Computed values

At the r2SCAN+rVV10 level, V2Mo2O11 in C2 shows a density of 3.94 g/cm^3, an energy relative to the most stable decomposition products of 28 meV per atom and a cohesive energy per atom of 5.80 eV per atom.

In experiments on Ge3As2Te6 (trigonal, R-3m), the density is 6.29 g/cm³ (X-ray density). According to rev-vdW-DF2, Ge3As2Te6 in R3m has a density of 6.15 g/cm^3 and an energy relative to the most stable decomposition products of 4 meV per atom.

At the PBEsol level, Ti4Os5Si in P4/mmm shows a density of 13.89 g/cm^3, an energy relative to the most stable decomposition products of 25 meV per atom and a density of states at the Fermi level of 0.14 per eV per atom.

According to r2SCAN, Cs2Hg3C22 in Cmcm has a density of 4.92 g/cm^3, an energy relative to the most stable decomposition products of 29 meV per atom, a cohesive energy per atom of 6.34 eV per atom and a density of states at the Fermi level of 0.20 per eV per atom.

At the r2SCAN+rVV10 level, MgHg4TeSe4 in I-4 shows a density of 7.17 g/cm^3, an energy relative to the most stable decomposition products of 35 meV per atom and a cohesive energy per atom of 2.25 eV per atom.

According to r2SCAN, Sc3Ti2N5 in R-3m has a density of 4.76 g/cm^3, an energy relative to the most stable decomposition products of 2 meV per atom, a cohesive energy per atom of 6.62 eV per atom and a density of states at the Fermi level of 0.27 per eV per atom.

According to r2SCAN+D4, La6(OH)As5F in P2/m (non-spin-polarized) has a density of 5.87 g/cm^3 and a density of states at the Fermi level of 0.234 per eV per atom.

According to r2SCAN, Th3Au3Pb4 in I-43d has a density of 13.23 g/cm^3, an energy relative to the most stable decomposition products of -53 meV per atom, a cohesive energy per atom of 4.54 eV per atom and a density of states at the Fermi level of 0.79 per eV per atom.

At the r2SCAN+rVV10 level, Rb2ZnSe2 in Ibam shows a density of 4.14 g/cm^3, an energy relative to the most stable decomposition products of -48 meV per atom and a cohesive energy per atom of 2.96 eV per atom.

According to rev-vdW-DF2, Cs2Y2S3 in R-3m has a density of 4.00 g/cm^3, an energy relative to the most stable decomposition products of 49 meV per atom and a density of states at the Fermi level of 0.40 per eV per atom.

According to r2SCAN+U, Ba6Mg2MnHfMo2O18 in Immm has a density of 6.60 g/cm^3 and an energy relative to the most stable decomposition products of 33 meV per atom.

At the r2SCAN level, Ag8MnGa7O8SeS7 in P1 shows a density of 5.11 g/cm^3.

According to SCAN, Ba6LaO7 in I4/mmm has a density of 6.20 g/cm^3 and a density of states at the Fermi level of 0.17 per eV per atom.

At the r2SCAN+rVV10 level, Na3Zn4InF12 in Im-3 shows a density of 4.62 g/cm^3, an energy relative to the most stable decomposition products of 29 meV per atom and a cohesive energy per atom of 3.83 eV per atom.

At the r2SCAN level, CaRuSb in P4/nmm shows a density of 6.34 g/cm^3, an energy relative to the most stable decomposition products of 113 meV per atom, a cohesive energy per atom of 4.27 eV per atom and a density of states at the Fermi level of 0.64 per eV per atom.

According to r2SCAN, LaPd3Si in P4/nmm has a density of 8.60 g/cm^3, an energy relative to the most stable decomposition products of 18 meV per atom, a cohesive energy per atom of 5.08 eV per atom and a density of states at the Fermi level of 0.43 per eV per atom.